[r2SCAN-D4//ωB97X-D3(BJ)] gas-phase dissociative electron attachment e⁻ + ZnMe(CF3) → ZnMe + CF3⁻ (remark: not checked against measurements): Eth (thermochemical, 0 K) = 1.48 eV
[CCSD(T)//ωB97X-D3(BJ)] gas-phase dissociation HfEtCl3 → HfEtCl2 + Cl (remark: not checked against measurements): D_0 = 5.43 eV
[r2SCAN+rVV10//rev-vdW-DF2] reaction Sc(acac)2* + H* → Sc(acac)* + Hacac* on Al/Sc-terminated Al3Sc(111), Hacac: acetylacetone (enol), acac: acetylacetonate (remark: the same calculation in rev-vdW-DF2 missed its lab check; the saddle is only one stage's, and another may be higher; the barrier may be too low, as DFT didn't follow the whole path; DFT didn't follow the whole path; the saddle is mainly another motion than the bond's breaking): activation barrier from reactants adsorbed at infinite separation = 2.91 eV
[DFT-LDA] wurtzite AlN with Mg on 8.33% of the cation sites and Hf on 8.33% of the cation sites, (0001) film at +2% biaxial strain, one quasi-random Al40Mg4Hf4N48 cell (remark: not checked against measurements): open-circuit LA velocity along c, vL^D = 8.52 km/s
[r²SCAN] Ge (Fd-3m) with In on 1.85% of the Ge sites (8.1×10²⁰ cm⁻³), periodic array of neutral dopants, at the undoped r2SCAN lattice (remark: not checked against measurements): theoretical change in Eg due only to the lattice strain from the dopants = -0.031 eV
[r2SCAN+rVV10] clean Ge(001)-2×1, strained by −3.0% in its plane, neutral C atom on Ge's site, 1.20 nm² cell (remark: includes a rearrangement of the surface): ⟨d(C–host)⟩ for C in atomic layer 2 = 2.04 Å
[optB88-vdW//rev-vdW-DF2] NH3–TiSi2(131) adsorption system (Strukturbericht C54 substrate, Si/Ti termination, Miller indices in the a < b < c setting) (remark: the same calculation in rev-vdW-DF2 missed its lab check): E_ads (negative if bound) = -1.47 eV
[transition-state theory on HSE06-D3(BJ)//r2SCAN+rVV10] amorphous TiO2 with 4.1 OH per nm², reaction O-H* + Hf(NMe2)4 → O-Hf(NMe2)3* + HNMe2 (Hf(NMe2)4 = tetrakis(dimethylamido)hafnium) at a full inhibitor layer of acetylacetone (enol) (bound by Hacac + OH* → C5H7O2* + H2O; 2.0 per nm²), less one molecule per cell,, 1.46 nm² cell, gas at 10 Pa (remark: not checked against measurements; one patch of a glass that a learned potential made; with estimated vibrations): base-10 logarithm of the per-site net rate in s⁻¹ at 150 °C, assuming no competing reactions = 4.1, base-10 logarithm of the per-site net rate in s⁻¹ at 250 °C, assuming no competing reactions = 4.0, base-10 logarithm of the per-site net rate in s⁻¹ at 350 °C, assuming no competing reactions = 3.0
[r²SCAN] an O vacancy near the interface of amorphous HfO2 on amorphous In2O3, 6.5 Å into the amorphous In2O3 from interface 2, at a site bonded to 4 In (remark: one site in one model; one charge is only metastable; the glass itself may hold the carrier; not converged with the cell's size; the same calculation in HSE06 missed its lab check): ε(+1/0) − E_VBM, a-In2O3 = 1.22 eV
[optB88-vdW//rev-vdW-DF2] reaction Ti(N(CH3)2)2N* + H* → Ti(N(CH3)2)N* + HN(CH3)2* on N/Ti-terminated TiN(100) (remark: this method puts whole depositions too far uphill): ΔE_rxn (species adsorbed separately) = 1.03 eV
[PBE0-D3(BJ)//ωB97X-D3(BJ)] capture of a free electron by vapor-phase V(SH)4 with dissociation to V(SH)3⁻ + SH (remark: not checked against measurements): Eth (thermochemical, 0 K) = 0.17 eV
[r2SCAN molecular dynamics] bare Pt(111), one impact of a neutral 4 eV Xe atom, incident at 45° from the normal, on a line that passes 1.34 Å from Pt at the top and 1.03 Å from Pt at the top, slab at 0 K, depths below the host's highest atom, negative above it (remark: one trajectory, not a mean): PE gain (t = 436.1 fs) = 0.68 eV, PE gain (t = 478.1 fs) = 0.89 eV
[LAK on r2SCAN geometries] amorphous InGaZnO4 with a low mass density of 5.24 g cm⁻³, O atom (bonded to 2 Ga and 1 Zn; 2.93 Å from the defect) at an O vacancy holding one H (charge -1; as H on metal; the missing O was bonded to 2 Ga and 2 Zn; nearest metals Ga at 1.8 Å, Zn at 2.5 Å, Ga at 2.9 Å, In at 3.3 Å and Zn at 3.5 Å) (remark: such values missed their lab check; a learned potential made the glass; it may ionize in a larger cell; metals trap two of the electrons, and in HSE06 such forms are almost never as stable as charge +1; includes a lasting rearrangement of the glass): ¹⁷O C_Q = 4.85 MHz
[RPBE ΔSCF on r2SCAN+rVV10 geometries] Mo(110), with half a layer of O in threefold hollows (2×1), O atom (in CH3O3S; bonded to S, and to Mo of the surface) of reacted MeSO3H (split into CH3O3S (on Mo) and H (on O)), coverage 0.89 per nm² (remark: not checked against measurements; other products may be lower): core-level O 1s binding-energy shift (relative to O bonded to S in gaseous MeSO3H, after adding the adsorbate-free surface's work function) = -1.02 eV
[r²SCAN] Al in Fm-3m, free-standing 1.47 nm diameter [110] nanowire, 30 atoms per repeat: mean bond-length relaxation (d_relaxed − d_ideal)/d_ideal from the ideal cut = -0.3 %, maximum transverse internuclear separation d_max in the wire = 13.8 Å
[r2SCAN+rVV10] isolated Ti adatom on the bare GaN(10-10) surface (remark: this method missed its lab check on metal adatoms; the adatom is metastable, as it's lower once it enters or rearranges the surface): adatom adsorption energy, E_ads = E(slab+atom) − E(slab) − E(atom) = -4.363 eV